{"compound": "the reactant complex of the gas-phase protolysis Nb(CH3O)5 + N2H4 → Nb(NH2NH)(CH3O)4 + CH3OH", "system": "singlet", "method": "r²SCAN-D4//ωB97X-D3(BJ)", "remark": "not checked against measurements", "enthalpy at 298 K with respect to the infinitely separated reactants [kJ/mol]": -73.3}
{"compound": "β-Si3N4 (0001) surface holding 6.0 F atoms and 6.0 NH species per nm²", "system": "Hf atom (bonded to 4 Cl, and to F of the surface) of intact adsorbed HfCl4, θ = 0.67 nm⁻²", "method": "r²SCAN ΔSCF on r²SCAN+rVV10 geometries", "remark": "not checked against measurements; less sure for a transition metal in a compound", "Hf 4f7/2 binding energy shift relative to Hf bonded to 4 Cl in gas-phase HfCl4 [eV]": -1.11, "initial-state contribution to the hafnium 4f7/2 chemical shift from hafnium with 4 bonded chlorine neighbours in HfCl4 vapour [eV]": -0.25, "core-hole screening part of the Hf 4f7/2 CLS relative to Hf coordinated to 4 Cl in an isolated HfCl4 molecule [eV]": -0.86}
{"compound": "H interstitial in amorphous In-Ga-O (In:Ga = 3:1)", "system": "model 8 (180 atoms/cell)", "method": "r²SCAN + transition-state theory", "remark": "a learned potential made the glass; not checked against measurements", "proton/deuteron diffusivity ratio (100 °C)": 2.0, "proton/deuteron diffusivity ratio (200 °C)": 1.8, "proton/deuteron diffusivity ratio (300 °C)": 1.7}
{"compound": "alpha-cristobalite SiO2 (101) surface carrying 4.9 × 10¹⁴ single silanols/cm²", "system": "band of the Si-O stretch of OH bonded to Si (one mode per cell) at the reacting site after the step O-SiMe3* + GaMe3 → O-GaMe2* + SiMe4 (earlier: SiMe3(NMe2) binds at O-H and loses NMe2 as HNMe2), cell area 1.6 nm²", "method": "rev-vdW-DF2", "remark": "not checked against measurements; the product may have lower forms", "infrared band strength per cell for out-of-plane polarisation [km/mol]": 49}
{"compound": "breakdown of SiH(CH3)3* into SiH(CH3)2* and CH3* on an Ir(111) surface carrying a preadsorbed Si layer of 7.8 atoms per nm²", "system": "surface cell area 1.03 nm²", "method": "r²SCAN+rVV10//rev-vdW-DF2", "remark": "the same calculation in rev-vdW-DF2 missed its lab check on clean surfaces' barriers", "intrinsic activation energy of the surface step, from the adsorbed reactant [eV]": 1.09, "E_TS − E(gas-phase reactant) [eV]": 0.66, "transition-state destabilization relative to the clean surface, both energies referenced to the gas (positive = less stable) [eV]": 0.21}
{"compound": "P21/c-phase HfO2 with 12.5% of the cation sites taken by Gd and 6.25% of the anion sites taken by F", "system": "zero pressure, one Hf28Gd4O60F4 SQS", "method": "r²SCAN+rVV10", "mean Gd charge state from Bader partitioning, positive for electron loss [e]": 2.21, "mean Hf charge state from Bader partitioning, positive for electron loss [e]": 2.72, "mean O charge state from Bader partitioning, positive for electron loss [e]": -1.36, "mean F charge state from Bader partitioning, positive for electron loss [e]": -0.81}
{"compound": "Zn segregated to a substitutional site at the Σ5 (210)[001] STGB in fcc Cu", "system": "0.14 nm² of boundary per Zn atom, tensile test along the boundary normal at T = 0 K, in-plane lattice constants held fixed, 30-site bicrystal, shortest in-plane dimension 3.6 Å, boundary separation 12 Å", "method": "DFT-PBEsol", "remark": "not checked against measurements", "relative change in ideal tensile strength σ_max from the clean-boundary value [%]": -11.1}
{"compound": "amorphous gallium-zinc oxide (1:1 Ga:Zn)", "system": "Ga atom (bonded to 4 O; 3.68 Å from the defect) at interstitial H (charge -1; as H on metal; nearest metals Zn at 1.7 Å, Zn at 1.7 Å, Zn at 2.8 Å, Zn at 3.1 Å and Ga at 3.2 Å)", "method": "DFT-r2SCAN", "remark": "not checked against measurements; a learned potential made the glass; usually not the lowest form at this charge; without the cell's charged background, about 0.2 eV higher per unit of positive charge; with the core hole its sign may differ", "initial-state Ga 1s core-level binding energy shift relative to the Ga average in the defect-free film [eV]": 0.23, "initial-state chemical shift of the Ga 1s XPS binding energy from the same atom's defect-free value [eV]": 0.01}
{"compound": "HfF3(C2H4) + F⁻ channel of DEA to gaseous HfF4(C2H4)", "method": "CCSD(T)//ωB97X-D3(BJ)", "remark": "not checked against measurements", "reaction threshold energy from thermochemistry at 0 K [eV]": 2.88}
{"compound": "Ru(0001) covered by a quarter monolayer of hcp-hollow O in a (2×2) structure", "system": "band of the skeletal bend at CH bonded to two C and Ru (mixed with the antisymmetric Ru-C stretch of CH bonded to two C and Ru; 4 modes per cell) at the reacting site after the step RuCp2 → Ru(C5H5)* + C5H5*, cell area 1.0 nm²", "method": "r²SCAN+rVV10", "remark": "the product may have lower forms", "contribution of the assigned motion to the band [%]": 73}
{"compound": "clean Mo(100) surface after addition of 1.3 N/nm²", "system": "recoil ejection of MoN from the surface, kick along the outward normal to the group MoN as a whole with ligands that it shared with its neighbours, which has 9 Mo-Mo and 4 N-Mo bonds to the surface and whose Mo lies 0.60 Å below the highest atom, 0.79 nm² cell at 0 K", "method": "r²SCAN molecular dynamics", "remark": "not checked against measurements; r2SCAN probably overstates the slab's magnetism", "estimated residual outward kinetic energy of Mo after escape, for a recoil energy of 8.047 eV [eV]": 0.33, "estimated residual outward kinetic energy of Mo after escape, for a recoil energy of 8.49 eV [eV]": 0.81, "estimated residual outward kinetic energy of Mo after escape, for a recoil energy of 9.438 eV [eV]": 1.75, "estimated residual outward kinetic energy of Mo after escape, for a recoil energy of 15.73 eV [eV]": 7.29}
{"compound": "diffusion of the interstitial B along the Σ11 (113)[1-10] symmetric tilt grain boundary in L12 Al3Sc", "method": "RPBE", "remark": "not checked against measurements", "migration energy barrier in the [1-10] direction [eV]": 1.47, "migration energy barrier in the [33-2] direction [eV]": 2.17, "minimum migration barrier over directions, relative to the bulk value [eV]": -0.10, "migration barrier in the easiest direction minus the bulk's, plus the segregation energy [eV]": -1.39}
{"compound": "Si–O scission by 2 HF(aq) in the Si(OSiH3)3-OSiH3 cluster representing SiO2", "system": "extra explicit H2O: 3, etchant: 1 mol/L, preassociated, mechanism: associative", "method": "ωB97M-V/C-PCM//B3LYP-D4", "remark": "this method missed its lab check; in ωB97M-V/SMD it lies below a neighboring minimum, so is no barrier from that side", "free energy of the hydrogen-transfer transition state TS2 with respect to the isolated reactants at 25 °C [kJ/mol]": 63.4}
{"compound": "SiH2I2* on Si-precovered Ni-terminated δ-Ni2Si(100) (cell axes ordered b < a < c, 13.4 Si per nm²)", "system": "surface cell area 1.05 nm²", "method": "rev-vdW-DF2", "remark": "this method missed its lab check on clean surfaces", "E_ads (negative if bound) [eV]": -0.63}
{"compound": "hexagonal La2O3", "space_group": "P-3m1", "system": "Zr-N pair (ZrLa–NO), charge +1, spin 1/2, on the O site with 6 La at a mean 2.73 Å, about C1 symmetry, nucleus: La with 6 O at 2.35 to 2.72 Å and 1 N at 2.76 Å, 2.76 Å from the atom with the most spin", "method": "DFT-HSE06", "remark": "this charge is never the stable one; the isotropic part lacks core polarization", "smallest-magnitude principal value of the HFC tensor A(¹³⁹La) [MHz]": -8.34, "¹³⁹La A-tensor principal component (intermediate in magnitude) [MHz]": -12.4, "lanthanum-139 principal hyperfine constant A_zz (largest in magnitude) [MHz]": -14.7}
{"compound": "amorphous gallium-zinc oxide (1:2 Ga:Zn)", "system": "Zn atom (bonded to 4 O; 3.51 Å from the defect) at an O vacancy with one H 3.8 Å away (charge -1; as H on metal; the missing O was bonded to 2 Ga and 1 Zn; the metals nearest to the vacant site are Zn at 1.7 Å, Ga at 1.8 Å, Zn at 2.1 Å, Zn at 2.4 Å and Zn at 2.8 Å)", "method": "HSE06 on r²SCAN geometries", "remark": "such values missed their lab check; a learned potential made the glass; metals trap two of the electrons, and in HSE06 such forms are almost never as stable as charge +1", "⁶⁷Zn quadrupolar coupling constant C_Q [MHz]": -24.4}
{"compound": "amorphous phase of In-Ga-Zn-O with 10:1:1 cation stoichiometry", "system": "O atom (neighbours In at 2.04 Å (which has 5 O), In at 2.07 Å (5 O), In at 2.15 Å (6 O); 2.74 Å from the defect) at an O vacancy holding one H (charge -1; as H on metal; the missing O was bonded to 3 In and 1 Zn; nearest metals In at 2.1 Å, In at 2.1 Å, Zn at 2.2 Å, In at 2.6 Å and Zn at 3.7 Å)", "method": "HSE06 ΔSCF on r²SCAN geometries", "remark": "not checked against measurements; a learned potential made the glass; it may ionize in a larger cell; metals trap two of the electrons, and in HSE06 such forms are almost never as stable as charge +1; without the cell's charged background, about 0.2 eV higher per unit of positive charge", "E_B(O 1s) − ⟨E_B(O 1s, defect-free film)⟩ [eV]": -0.28}
{"compound": "Ge dangling bond (backed by two O and one Ge) with P in place of the Ge near the interface of GeO2 on Ge(001) (model 2)", "system": "a-GeO2 side of interface 1, d = 1.2 Å", "method": "DFT-r2SCAN", "remark": "one site in one model; not checked against measurements", "passivation reaction energy (negative if exothermic) exchanging atoms with black P and Ge (Fermi level at mid-gap of Ge) [eV]": -0.90}
{"compound": "Ge", "system": "In-Al pair (InGe–AlGe), total magnetic moment 1 μB for q = -1 and 0 μB for q = -2", "method": "DFT-r2SCAN", "remark": "the pair isn't bound at some charges; from an extrapolated curve; such barriers missed their lab check, and real ones can be far lower", "hole capture barrier E_b (classical, CCD, initial charge state q = -2) [eV]": 0.50}
{"compound": "2H-WSe2", "system": "Cl-Cl pair (ClSe–ClSe), 2H polytype, at the measured lattice, charge -1, C2v but nearly D3h symmetry, atom: the other of the defect's two Cl, with 3 W as neighbours", "method": "DFT-r2SCAN", "ω_E (stiffest axis, all other atoms clamped) [1/cm]": 226, "Einstein wavenumber along the intermediate principal axis (all other atoms fixed) [1/cm]": 205, "Einstein-oscillator wavenumber ν̃_E for one atom vibrating along its axis of smallest force constant in an otherwise rigid lattice [1/cm]": 191}
{"compound": "dangling bond on a Si atom back-bonded to three Si, near the interface between SiO2 and Si-strained Si0.75Ge0.25(001)", "system": "0.8 Å into the Si0.75Ge0.25 from interface 2, total charge +1, reaction: Si-F → bare Si + F in a nearby bond", "method": "r²SCAN + transition-state theory with a kT/h prefactor", "remark": "one path at one site in one model; the products have a lower arrangement; not checked against measurements", "log10 k_rev [s⁻¹] at 125 °C": 5.2, "log10 k_rev [s⁻¹] at 400 °C": 8.6}
{"compound": "monoclinic HfO2", "system": "vacancy-Zr pair (VO–ZrHf), charge -1, spin 1/2, on the O site with 4 Hf at a mean 2.20 Å, about C1 symmetry, nucleus: Hf with 6 O at 2.08 to 2.21 Å, 3.27 Å from the atom with the most spin", "method": "PBEsol on HSE06 geometries", "remark": "hardly checked against measurements for such a metal; the orbital term is left out, and may be large; the isotropic part lacks core polarization", "¹⁷⁷Hf isotropic hyperfine parameter a_iso [MHz]": -10.5, "¹⁷⁷Hf anisotropic hyperfine parameter b (A∥ = a + 2b) [MHz]": 5.65}
{"compound": "amorphous phase of In-Ga-Zn-O with 5:1:3 cation stoichiometry", "system": "O atom (bonded to 2 In and 1 Zn; 2.90 Å from the defect) at an O vacancy holding one H (charge -1; as H on metal; the missing O was bonded to 4 In; nearest metals In at 1.7 Å, In at 1.8 Å, In at 2.2 Å, In at 2.4 Å and Zn at 3.2 Å)", "method": "DFT-r2SCAN", "remark": "such values missed their lab check; a learned potential made the glass; it may ionize in a larger cell; metals trap two of the electrons, and in HSE06 such forms are almost never as stable as charge +1; the sign means little, as η is near 1", "¹⁷O quadrupolar coupling constant C_Q [MHz]": 4.48, "quadrupolar asymmetry parameter η_Q": 0.93}
{"compound": "reaction Cu(dmap)2* + H* → Cu(dmap)* + Hdmap* on Al-terminated θ-CuAl2(001) precovered with 16.4 H per nm²", "system": "1.83 nm² cell, Hdmap: 1-dimethylamino-2-propanol, dmap: 1-dimethylamino-2-propoxide", "method": "rev-vdW-DF2", "remark": "the barrier may be far too high, as the path may not begin at the reactant's lowest pose; the surface itself rearranges; the layer rearranges into a higher form than its reference, and a lower one may exist; may include a further rebuilding of the surface", "stretched Cu-O bond length in the TS geometry (bond breaking) [Å]": 3.07, "transition-state O–H distance for the bond being formed [Å]": 1.20, "abs(ν_imag) at the TS, rigid slab [1/cm]": 1091, "q_Bader(ads) at the TS [e]": -1.44, "zero-point vibrational energy correction to the forward reaction barrier [eV]": -0.06}
{"compound": "otherwise bare AlN(000-1) with a 2x2 array of Al adatoms", "system": "reaction AlCl3(g) → AlCl2* + Cl* (dissociative adsorption; AlCl2 goes to the N rest atom and Cl to the Al adatom) at an adatom and the nearest rest atom (bare Al and bare N), 1.00 nm² supercell", "method": "rev-vdW-DF2//r²SCAN+rVV10", "remark": "not checked against measurements", "binding energy of the reactant to the surface (negative if bound) [eV]": -5.04, "reaction energy relative to the separated reactants [eV]": -5.71}
{"compound": "PtSSe (Se-Pt-S from the bottom) on HfS2 bilayer in AbC BcA stacking", "system": "anion positions in capital letters, lowest plane first, strained to remove the lattice mismatch", "method": "DFT (LDA)", "remark": "not checked against measurements", "E_VBM − E_vac (top side) [eV]": -6.509, "E_CBM w.r.t. the vacuum above the top surface [eV]": -6.026}
{"compound": "CoF2(110)", "system": "reaction Co* + 2 F* + 2 Hacac(g) → Co vacancy + Co(acac)2(g) + 2 HF(g) at a top Co atom (originally bonded to 5 F), 1.25 nm² surface cell", "method": "rev-vdW-DF2//r²SCAN+rVV10", "remark": "r2SCAN+rVV10 missed its lab check on which materials etch; another spin state is close in energy; its electronic state is in doubt", "overall reaction energy, normalized per atom removed [eV]": 1.94}
{"compound": "α-As2Te3", "system": "interstitial Co atom (Co_i)", "method": "r²SCAN+rVV10", "remark": "a lower state may be missing", "number of singly occupied orbitals in the +3 charge state": 0.0, "number of singly occupied orbitals in the +1 charge state": 0.0, "number of singly occupied orbitals in the 0 charge state": 1, "number of singly occupied orbitals in the -1 charge state": 0.0}
{"compound": "a-InGaZnO4 cooled at a rate of 270 × 10¹² K/s", "system": "O atom (of a hydroxyl; neighbours In at 2.15 Å (which has 5 O), Zn at 2.30 Å (5 O), In at 2.42 Å (5 O); H at 0.974 Å; 0.97 Å from the defect) at interstitial H (charge +1; as a hydroxyl; nearest metals Zn at 2.6 Å, In at 2.6 Å, In at 2.7 Å, Zn at 2.9 Å and Ga at 3.2 Å), spectral broadening 1 eV, measured ZnO peak used as the energy calibration standard", "method": "r²SCAN with half a core hole", "remark": "not checked against measurements; a learned potential made the glass; includes a lasting rearrangement of the glass", "X-ray absorption cross-section σ at O K-edge peak 1 of 2 [Mb]": 1.11, "cross section at the 2nd of 2 maxima in the O K-edge NEXAFS [Mb]": 1.16}
{"compound": "hydroxylated anatase TiO2(001) surface (4.7 terminal OH/nm²)", "system": "surface Ti atom (bonded to 5 O, and to Cl of the adsorbate; 1.6 Å below the adsorbate-free surface's top heavy atom; one of 3 alike) beside intact adsorbed ZrCl4, θ = 0.78 nm⁻²", "method": "HSE06 ΔSCF on r²SCAN+rVV10 geometries", "remark": "its lab check passed, but had no case like this; the real surface's full reconstruction is left out; less sure, as electrons probably drifted into a level that the hole pulls down; less sure for a transition metal in a compound", "Ti 2p3/2 BE shift from the substrate signal [eV]": -0.16}
{"compound": "Si(100)(2×1) with two Cl atoms per dimer (one on each Si)", "system": "etch step (*Si)2(*SiCl)SiCl + CF3(g) → (*Si)2SiCl(CF3) + *SiCl• (CF3• breaking the Si-Si dimer bond), 1.18 nm² surface cell", "method": "HSE06-D3(BJ)//r²SCAN+rVV10", "remark": "its k-points omit Γ, so the gap may be too wide", "calculated energy gap E_g of the thin slab with its surface states prior to the reaction [eV]": 1.95, "position of the slab's highest filled level prior to reaction, with the vacuum level set to zero [eV]": -6.55, "E_LUMO − E_vac of the slab before reaction [eV]": -4.60, "calculated band gap of the thin slab at the transition state, including surface states [eV]": 1.37, "calculated electronic band gap of the product-adsorbed thin slab, with surface states included [eV]": 1.45}
{"compound": "an antiparallel bilayer of CdI2-type ZnCl2 on GaS in AbbA BaC stacking", "system": "sites lettered from the bottom, anions in capitals, strained to a common lattice", "method": "HSE06 on r²SCAN+rVV10 geometries", "remark": "not checked against measurements", "VBM relative to the vacuum level above (at 0.27 of the way from Γ to K) [eV]": -6.744, "layer-projected weight of the valence band maximum (VBM) on layer 1 from the bottom [%]": 97, "layer-projected weight of the valence band maximum (VBM) on layer 2 from the bottom [%]": 3, "E_C(M) − E_vac,top [eV]": -3.469, "CBM weight on layer 1 from the bottom [%]": 99, "CBM weight on layer 2 from the bottom [%]": 1}